DFT results

formula & case & method & remark & γ$_{surf}$ (mean of both faces, relative to the crystal and free H2O at 0 K) [J m⁻²] & energy above the monoclinic bulk (space group P21/c), with H$_{2}$O referenced to the free molecule at 0 K [meV per cation] & bulk energy of the parent phase with respect to monoclinic P21/c bulk [meV per cation] \\
\hline
isolated slab with 6 metal-atom layers built from bulk ferroelectric Pca21 HfO$_{2}$ in the (001) orientation & polar axis [001], coverage of 3 H$_{2}$O per 26 Å² on each face, with 1 H⁺ per 26 Å² shifted from the positive face to the negative face & PBEsol on r2SCAN+rVV10 geometries & not checked against measurements & -0.66 & -119.6 & 60.0 \\